Computed values

With r2SCAN, we obtain for hexagonal BaZnSn (P6_3/mmc) a states at the Fermi level per eV per atom of its element (Ba 5d) of 0.27, a states at the Fermi level per eV per atom of its element (Zn 3d) of 0.003, a states at the Fermi level per eV per atom of its element (Sn 5s) of 0.001 and a states at the Fermi level per eV per atom of its element (Sn 5p) of 0.12.

With r2SCAN, we obtain for orthorhombic BaAgCd2 (Cmcm) a width of hyperbolic range of 0.00 eV and a mean interband ε2 from 800 to 2500 nm of 32.

With r2SCAN+rVV10, we obtain for monoclinic Ga3ZrCl7 (Cm) a mean Bader basin volume (Ga) of 24.4 Å³, a mean Bader basin volume (Zr) of 11.7 Å³ and a mean Bader basin volume (Cl) of 30.0 Å³.

With r2SCAN, we obtain for Hf2Si (I4/mcm) a resistivity times mean free path along worst axis of 31.3 ×10⁻¹⁶ Ω m².